| crystal | symmetry | method | remark | E_form [eV per atom] |
|---|---|---|---|---|
| Hf3GeO8 | C2/m | PBEsol | doubtful: two programs disagree under PBEsol | -3.02 |
| ordered Sc₂Hf₀.₅Ti₀.₅Ir₃ | C2/m, no. 12 | HSE06 | - | -1.15 |